DFT results

intermetallic NiAl (space group Pm-3m), Ga impurity, rich limits from the elemental reference phases or the onset of spontaneous vacancy formation, neglecting secondary compound phases by r²SCAN (remark: this method missed its lab check; this route is in doubt) → equilibrium activation energy for diffusion by the Ni vacancy mechanism, relative to its most stable site (Ni-rich limit) 6.41 eV, Ni-rich equilibrium activation enthalpy of diffusion via V_Al, with its most stable site as the zero of energy 2.94 eV, Al-rich equilibrium activation enthalpy of diffusion via V_Ni, with its most stable site as the zero of energy 3.24 eV, equilibrium activation energy for diffusion by the Al vacancy mechanism, relative to its most stable site (Al-rich limit) 3.99 eV